Simulation summary

film of TiSi on Si(001), with P segregation
functional: r²SCAN with HSE06 band edges
remark: this method failed its lab check
electron barrier height: 0.45 eV
hole barrier height: 0.66 eV

film of MoNi<sub>3</sub> on InGaAs<sub>2</sub>(001)
functional: r²SCAN with HSE06 band edges
remark: this method failed its lab check
electron barrier height: 0.08 eV
hole barrier height: 0.44 eV

tetragonal AlGaAs<sub>2</sub>(112) [zincblende (110)] on top of orthorhombic Bi<sub>2</sub>GeO<sub>5</sub>(100)
functional: r²SCAN+rVV10 with HSE06 band edges
valence band offset ΔE<sub>v</sub> (positive if lower in Bi<sub>2</sub>GeO<sub>5</sub>): 2.75 eV

Tl(0001) deposited on rock salt-type TaN(001)
functional: r²SCAN+rVV10
equilibrium contact angle: 0 degrees
interface spacing: 2.74 Å

bcc Mo(100)/orthorhombic PtGeSe(010)
functional: r²SCAN+rVV10
shortest distance across the interface: 2.53 Å
dipole potential step across the interface: -0.99 eV

rock-salt CdO(100)/rhombohedral InSe(0001)
functional: r²SCAN+rVV10
ideal work of separation (W<sub>sep</sub>): 0.49 J m⁻²
shortest distance across the interface: 2.93 Å
dipole potential step across the interface: 0.25 eV

ZnSe/Al<sub>0.4375</sub>Ga<sub>0.5625</sub>As, pseudomorphic on GaAs(110)
functional: HSE06 + SOC
remark: this method failed a lab check: barrier for electrons
conduction band offset ΔE<sub>c</sub> (positive if lower in ZnSe): 0.381 eV

Ag(111) deposited on Mg<sub>2</sub>SiO<sub>4</sub>(100)
functional: r²SCAN+rVV10 with HSE06 band edges
electron barrier height: 3.69 eV

monolayer Bi2Te3 on HfN(100)
functional: r²SCAN+rVV10
work of separation without relaxation: 1.307 J m⁻²
interface distance d: 2.92 Å
WF of the contact: 2.272 eV
vacuum level with the sheet relative to that without it: 1.770 eV

2L-TaCo<sub>2</sub>Te<sub>2</sub>
functional: r²SCAN+rVV10
remark: this method failed a lab check: work of separation
work of adhesion (W<sub>ad</sub>): 0.377 J m⁻²

largely disordered AlHf gate electrode on ZrO<sub>2</sub>, interfacial oxygen 4.5 nm⁻²
functional: r²SCAN
remark: a learned potential made the glass
work function Φ of the detached electrode: 3.958 eV

trigonal Sb<sub>2</sub>Te(0001)/orthorhombic TlI(001) contact
functional: r²SCAN+rVV10 with HSE06 band edges
remark: this method failed a lab check: a barrier's change between two metals on one substrate
hole barrier height: 1.27 eV